{"formula": "CdCo3V4O12", "sg": "Im-3, #204", "xc": "DFT-PBEsol", "remark": "doubtful", "electronic density of states near the Fermi level (within about 0.4 eV) [states/eV per atom]": 0.805, "spin polarization ratio near the Fermi energy [%]": -22.41}
{"formula": "In3Ga2As3Sb2", "sg": "I-4m2, #119", "case": "-0.8% uniaxial strain along [100]", "xc": "DFT-HSE06", "calculated direct gap Eg,dir [eV]": 0.245}
{"formula": "TiMoSnS6", "sg": "R3", "xc": "r2SCAN+rVV10", "atomic volume [Å^3/atom]": 20.7}
{"formula": "Ca4Ni4Cd", "sg": "C2/m, #12", "xc": "MACE-MPA-0 (machine-learned potential)", "compression modulus [GPa]": 45}
{"formula": "cotunnite hafnium(IV) oxide", "sg": "Pnma, #62", "case": "+3% biaxial strain in the (001) plane", "xc": "DFT-r2SCAN", "unit-cell edge length a [Å]": 5.684, "b lattice parameter [Å]": 3.399, "c [Å]": 6.278, "theoretical density [g/cm3]": 11.53, "mean nearest-neighbor separation [Å]": 2.105, "d_min(Hf–first shell) [Å]": 2.101, "experimental value": "unstrained HfO2 (tetragonal, P42/nmc): density 10 g/cm³"}
{"formula": "hcp elemental cadmium", "case": "at 4.5 GPa", "xc": "PET-OMAD-S (machine-learned potential)", "remark": "without LO-TO splitting", "highest optical phonon frequency at Γ [cm^-1]": 137}
{"formula": "Ru3CuAl4", "sg": "P2/m", "xc": "DFT-PBEsol", "atomic volume [Å^3/atom]": 13.4}
{"formula": "HgBrI", "sg": "Cmc2_1, #36", "case": "at 1 GPa", "xc": "rev-vdW-DF2", "onset of the high-absorption region (α ≥ 10/μm) [eV]": 2.302, "spectral reflectance at 589 nm [%]": 27.88, "n(589 nm)": 3.224, "imaginary part of the refractive index at 589 nm": 0.202, "n(193 nm)": 1.743, "imaginary part of the refractive index at 193 nm": 1.840}
{"formula": "Ba2Sc2O5", "sg": "C2/m, #12", "xc": "SCAN", "remark": "doubtful: it includes the strain energy of another functional's geometry", "E_f [eV/atom]": -3.45}
{"formula": "RuCuAl4", "sg": "C2/m, #12", "case": "+3% uniaxial strain along [100]", "xc": "DFT-HSE06", "electronic density of states near the Fermi level (within about 0.2 eV) [states/eV per atom]": 0.174}
{"formula": "Cu3AuS2", "sg": "R32, #155", "case": "+1.5% uniaxial strain along [0001]", "xc": "DFT-HSE06", "calculated direct gap Eg,dir [eV]": 1.990}
{"formula": "CsTlCd2Sb2", "sg": "P-3m1, #164", "xc": "MACE-MPA-0 (machine-learned potential)", "remark": "without LO-TO splitting", "highest optical phonon frequency at Γ [cm^-1]": 103}
{"formula": "thortveitite-type manganese(II) diarsenate", "case": "spins ferromagnetic", "xc": "M11", "net spin moment [μ_B/atom]": 0.91}
{"formula": "Sc2LiAgSe4", "sg": "Ima2, #46", "xc": "DFT-r2SCAN", "CBM effective mass [m0]": 0.68}
{"formula": "Pb2Cd4Se3Te3", "sg": "Cm", "case": "at 1.5 GPa", "xc": "r2SCAN-L", "orientationally averaged effective hole mass (harmonic average) [m0]": 0.757}
{"formula": "RuTeSe", "sg": "P2/m, #10", "xc": "DFT-r2SCAN", "remark": "doubtful: the gap is so narrow that the bands may be crossed or inverted", "calculated band gap Eg [eV]": 0.04}
{"formula": "InGa3AsSb3", "sg": "Amm2, #38", "case": "on the lattice of InAl3AsSb3", "xc": "DFT-r2SCAN", "onset of the high-absorption region (α ≥ 10/μm) [eV]": 1.498, "spectral reflectance at 589 nm [%]": 42.24, "n(589 nm)": 4.150, "n(193 nm)": 0.866, "imaginary part of the refractive index at 193 nm": 2.323}
{"formula": "VBr2I", "sg": "Ama2, #40", "case": "spins parallel", "xc": "vdW-DF2", "net spin moment [μ_B/atom]": 0.50}
{"formula": "AuAg4CuSn4", "sg": "Pm, #6", "case": "-0.5% biaxial strain in the (100) plane", "xc": "DFT-PBEsol", "unit-cell edge length a [Å]": 5.977, "b lattice parameter [Å]": 4.599, "c [Å]": 7.560, "theoretical density [g/cm3]": 9.386, "mean nearest-neighbor separation [Å]": 2.763, "d_min(Ag–first shell) [Å]": 2.680}
{"formula": "SbB3N4", "sg": "Cm, #8", "xc": "PET-OMat-S (machine-learned potential)", "modulus of rigidity (Hill average) [GPa]": 97.51, "E_VRH [GPa]": 237.6, "νH": 0.218, "polycrystalline P-wave velocity [km/s]": 7.925, "transverse elastic wave velocity in the polycrystal [km/s]": 4.758, "ΘD (elastic) [K]": 724.2}
{"formula": "ordered InP0.75As0.25", "sg": "R3m, #160", "xc": "DFT-PBEsol", "remark": "doubtful: the gap is so narrow that the bands may be inverted", "orientationally averaged effective hole mass (harmonic average) [m0]": 0.059}
{"formula": "ZrSiC2", "sg": "P6_3mc, #186", "xc": "PET-OMAD-S (machine-learned potential)", "c44 [GPa]": 32.43, "νH": 0.338, "polycrystalline P-wave velocity [km/s]": 7.229, "transverse elastic wave velocity in the polycrystal [km/s]": 3.575, "ΘD (elastic) [K]": 505.2}
{"formula": "Na5H4F", "sg": "R-3m", "xc": "DFT (LDA)", "orientationally averaged effective hole mass (harmonic average) [m0]": 2.034}
{"formula": "K2BaMnV2O8", "sg": "P-3m1, #164", "case": "-1% biaxial strain in the (11-20) plane", "xc": "DFT-r2SCAN", "CBM effective mass [m0]": 1.89}